Task: estimate the HSE06 result for an N dangling bond (backed by two Si and one Ga) with Se in place of the N near the interface of Si3N4 on the polar faces of Al0.25Ga0.75N (1.3 Å into the amorphous Si3N4 from interface 1, the metal face, (0001), of Al0.25Ga0.75N against Si3N4) (remark: one site in one model; shallow levels aren't counted; the defect moves or rebonds away from this site).
Answer: stable charge state q at E_F = E_V (Al0.25Ga0.75N) 2 e and most stable defect charge when the Fermi energy is at the bottom of the Al0.25Ga0.75N conduction band 0.00 e

Task: estimate the HISS result for interstitial O near SiO2-covered polar faces of Al0.25Ga0.75N (2.4 Å into the Al0.25Ga0.75N from interface 2, the N face, (000-1), of Al0.25Ga0.75N against SiO2, bonded to 2 Al + 2 Ga at charge +2, bonded to 2 Al + 1 Ga at charge -2) (remark: one site in one model; shallow levels aren't counted; includes a wider rearrangement of the stack; the defect moves or rebonds away from this site).
Answer: stable charge state q at E_F = E_V (Al0.25Ga0.75N) 2 e and most stable defect charge when the Fermi energy is at the bottom of the Al0.25Ga0.75N conduction band -2 e